Formula	Case	Functional	Remark	Log10 of the net rate per site in s⁻¹, ignoring competing reactions (150 °C)	Log10 of the net rate per site in s⁻¹, ignoring competing reactions (250 °C)	Log10 of the net rate per site in s⁻¹, ignoring competing reactions (350 °C)	Log10 of the net rate per site in s⁻¹, ignoring competing reactions (450 °C)
pristine W(110)	reaction HfCpCl3 → Hf(C5H5)Cl2* + Cl* (HfCpCl3 = trichloro(cyclopentadienyl)hafnium), cell footprint 1.13 nm², gas pressure set to 10 Pa	transition-state theory on rev-vdW-DF2//r2SCAN+rVV10	this method missed its lab check on sticking probabilities; an upper limit; no saddle was found; the adsorbed molecule has a nearly broken bond	4.1	4.1	4.1	4.0
bare TiN(100) slab	reaction EtOH → OEt* + H* (by O-H scission, with the H going to the surface's N; EtOH = ethanol), cell footprint 1.16 nm², gas pressure set to 10 Pa	transition-state theory on rev-vdW-DF2//r2SCAN+rVV10	this method missed its lab check on sticking probabilities; the product can fall back, so it assumes a further step that takes 1 s	-4.9	-6.3	-7.3	-8.0